We ran r2SCAN+SOC on rhombohedral Sn2Na5 [R-3m, no. 166] (cell and coordinates from the r²SCAN meta-GGA) and found that its Fermi velocity averaged over the Fermi surface is 5.74 ×10⁵ m/s.
We ran r2SCAN ΔSCF on r2SCAN+rVV10 geometries on a surface Co atom (bonded to 7 Si, and to C of the adsorbate; 0.5 Å below the adsorbate-free surface's top heavy atom) beside reacted HCOOH (split into OH (on Si) and CHO (on Co and Si)) on clean Si-Co-Si trilayer-terminated CoSi2(111) (0.91 nm⁻² coverage) (remark: its lab check passed, but had no case like this; other products may be lower) and found that its Co 2p3/2 core-level shift with respect to the substrate line is 0.43 eV, its initial-state component of the Co 2p3/2 binding energy shift with respect to the substrate line is 0.46 eV and its relaxation contribution to the Co 2p3/2 chemical shift with respect to the substrate peak is -0.03 eV.
We ran r2SCAN+rVV10 on HfCp(NMe2)3 adsorbed on β-Si3N4(0001) with 6.0 OH and 6.0 NH per nm² (associative (non-dissociative) adsorption at 0.67 nm⁻²) (remark: not checked against measurements; the surface is metastable, as it has a lower form; at best metastable, as a reacted form is lower in r2SCAN+rVV10) and found that its adsorption energy E_ads (negative = exothermic) is -1.01 eV.
We ran rev-vdW-DF2//r2SCAN+rVV10 on the reaction C (second layer) + Si (top layer) → C (top layer) + Si (second layer) (direct exchange between the top two layers; the two bonded atoms swap places directly, with no adatom or vacancy to help) on Cl-covered Si(001)-2×1, strained by +3.0% in its plane (2.51 nm² cell) (remark: not checked against measurements) and found that its activation energy Ea is 2.40 eV and its reverse reaction barrier measured from an intermediate is 1.34 eV.